Simulation summary

| Formula | Case | Method | Mean interatomic distance from V to the ligand's phenolic O [Å] | Mean bond length from V to the ligand's phenolic OH [Å] | Average V=O bond length [Å] | Average V–OH₂ bond length [Å] | Number of solute–H···OH₂ hydrogen bonds to the outer waters | Count of accepted hydrogen bonds from outer-sphere water |
|---|---|---|---|---|---|---|---|---|
| VO(C6H5O2)2(H2O)2⁺ (aq) | octahedral, singlet, ligand bound by 2 phenolic O and 1 phenolic OH, protonated at coordinated phenolic O and phenolic O; ligand, in any protonation state: catecholate | B3LYP-D4/C-PCM with 12 explicit outer waters | 1.841 | 2.301 | 1.575 | 2.026 | 5 | 3 |